r2SCAN+rVV10 gives C10H12CuN4O4 in P21/c a mean Bader basin volume (Cu) of 10.9 Å³, a mean Bader basin volume (C) of 9.5 Å³, a mean Bader basin volume (O) of 16.1 Å³, a mean Bader basin volume (N) of 11.9 Å³ and a mean Bader basin volume (H) of 5.6 Å³.
r2SCAN meta-GGA predicts that PdNb<sub>4</sub>S<sub>8</sub> in P6<sub>3</sub>/mmc has a mean Bader basin volume (Pd) of 15.4 Å³, a mean Bader basin volume (Nb) of 12.9 Å³ and a mean Bader basin volume (S) of 21.7 Å³.